First-principles data

compound	symmetry	case	theory	remark	E_vac − E_VBM [eV]
Si5C	I-4m2, no. 119	(100)-oriented surface, 3.6 Å film, hydrogen-capped	r2SCAN+rVV10	-	4.5
MgC2	I4/mmm, no. 139	(001)-oriented surface, 14.1 Å film	HSE06@PBE	-	7.6
InAlAsSb	P3m1	(11-20) surface, 8.5 Å film	DFT (PBEsol)	-	5.0
Sb2Se2Te	-	sheet, under +1.5% of biaxial strain in its plane	PBE+D3(BJ)	doubtful	5.1
SiGe	Pmma	(001) surface, 11.1 Å film, hydrogen-capped	HSEsol	-	5.2
ordered In0.75Ga0.25Se	Cm, no. 8	ultrathin sheet, 2 layers	PBE+D3(BJ)	doubtful	5.5
KYS2	R-3m, no. 166	(11-20)-oriented surface, 8.1 Å film	DFT (PBE)	-	4.7
CdTe	-	(110) film, about 9 Å thick	DFT (PBE)	-	5.3
InGa2As3	I-4m2, no. 119	(100)-oriented surface, 4.2 Å film	RPBE	-	4.9
beta-Si3N4	-	(0001)-oriented surface, 7.3 Å film	HSE06 hybrid DFT	-	6.6
WSeTe	-	neutral v_Te in a sheet, 36-atom cell	r2SCAN meta-GGA	doubtful	5.0
Cd5S3Te2	I-4m2	(100) surface, 4.4 Å film	DFT (PBE)	-	5.2